We ran r2SCAN on In on B's site at the B core of the 30° Shockley partial in cubic boron monophosphide (F$\bar{4}$3m) (Burgers vector 1/6⟨112⟩, line along ⟨110⟩, glide plane (111), core structure: glide set, with its core atoms paired along the line, one defect per 12.8 Å of line) and found that its distance from In to its nearest atom (at the core, charge 0) is 2.34 Å, its Löwdin charge of In (at the core, charge 0) is 0.24 e, its distance of its best site from the core's centre (charge 0) is 2.6 Å and its excess Voronoi volume of its best site in the clean core (charge 0) is 6.6 %.